An In atom (neighbours O at 2.07, 2.08, 2.09, 2.23, 2.27 and 2.49 Å; nearest metal Zn at 3.05 Å; 4.7 Å from the defect) at an O vacancy (charge +1; the missing O was bonded to 1 In, 1 Ga and 2 Zn; nearest metals Ga at 1.8 Å, Zn at 2.0 Å, In at 2.3 Å, Zn at 2.6 Å and Ga at 3.5 Å) in low-density amorphous structure of InGaZnO₄ at 5.53 grams per cubic centimetre was studied in r2SCAN (remark: a learned potential made the glass; this form is never the stable one in HSE06), where its atomic s spin population ρ_s in the PAW sphere equals 0.003 electrons, its α minus β p-electron population in the atom's PAW sphere equals 0.002 electrons and its d spin density integrated over the atom's PAW sphere equals 0.001 electrons.